Computed values

1. surface reaction CH2OH_ads → CHOH_ads + H_ads on Ru(0001) with 3.9 × 10¹⁴ cm⁻² of preadsorbed O, 1.02 nm² cell: RPBE//rev-vdW-DF2 activation barrier from the adsorbed reactant 0.47 eV, reverse activation barrier from the separately adsorbed products 0.59 eV, energy of the transition state less that on the clean surface, both relative to the gas 0.39 eV
2. CH3NCH* dissociation to CH3NC* + H* at the (111) surface of molybdenum: r2SCAN+rVV10//rev-vdW-DF2 (remark: the same calculation in rev-vdW-DF2 missed its lab check) activation barrier from the adsorbed reactant 0.34 eV
3. reaction Ir(C2H4)2(Cp)* → Ir(C2H4)2* + (Cp)* on Ir(111): optB88-vdW//rev-vdW-DF2 (remark: the same calculation in rev-vdW-DF2 missed its lab check; the path may rise further; only an estimate, as no saddle converged) activation barrier from the adsorbed reactant 0.62 eV, energy of the transition state relative to the gas-phase reactant -0.50 eV
4. surface step CH3NH(ads) → CH2NH(ads) + H(ads) on CsCl-structured RuSi(110) with mixed Ru/Si termination: r2SCAN+rVV10//rev-vdW-DF2 (remark: the same calculation in rev-vdW-DF2 missed its lab check) activation barrier from the adsorbed reactant 0.87 eV
5. Ti(C2H4)Br3 dissociation into TiBr3 and C2H4 on the Al-terminated (110) surface of γ-TiAl: optB88-vdW//rev-vdW-DF2 (remark: the same calculation in rev-vdW-DF2 missed its lab check; the top lies below the separated reactants or products) activation barrier from the adsorbed reactant 0.52 eV
6. dissociation of adsorbed Al(CH3)Cl into adsorbed Al(CH3) and Cl on the Al/Ir-terminated IrAl(110) surface: RPBE//rev-vdW-DF2 activation barrier from the adsorbed reactant 0.26 eV
7. reaction Rh(hfac)* → Rh(CF3C(O)CC(CF3)O)* + H* on Rh(111), hfac: hexafluoroacetylacetonate: optB88-vdW//rev-vdW-DF2 (remark: the same calculation in rev-vdW-DF2 missed its lab check) activation barrier from the adsorbed reactant 1.14 eV
8. the reaction Al(CH3)2Cl* → Al(CH3)Cl* + CH3* on Al-terminated θ-CuAl2(001) precovered with 2.2 acac per nm², 1.83 nm² cell, acac: acetylacetonate: rev-vdW-DF2 (remark: this method missed its lab check on clean surfaces' barriers; the surface itself rearranges; the layer has a lower arrangement that the search missed) activation barrier from the adsorbed reactant 0.82 eV
9. the reaction Al(C2H5)3F* → Al(C2H5)2F* + C2H5* on Al/Rh-terminated RhAl(110): r2SCAN+rVV10//rev-vdW-DF2 (remark: the same calculation in rev-vdW-DF2 missed its lab check; a bond is so stretched that an adsorbate may be little more than its pieces) activation barrier from the adsorbed reactant 0.13 eV
10. MoO(OH)* decomposition to Mo(OH)* + O* over Mo/N-terminated β-Mo2N(001): RPBE//rev-vdW-DF2 activation barrier from the adsorbed reactant 1.58 eV
11. dissociation of adsorbed Al(CH3)Cl2 into adsorbed Al(CH3)Cl and Cl on the Al/Ni-terminated NiAl(110) surface: optB88-vdW//rev-vdW-DF2 (remark: the same calculation in rev-vdW-DF2 missed its lab check) activation barrier from the adsorbed reactant 0.44 eV, energy of the transition state relative to the gas-phase reactant -1.14 eV
12. fragmentation of surface-bound Mo(CO)4 into surface-bound Mo(CO)3 and CO on the silicon-terminated (10-11) face of MoSi2 in its hexagonal form: RPBE//rev-vdW-DF2 activation barrier from the adsorbed reactant 0.11 eV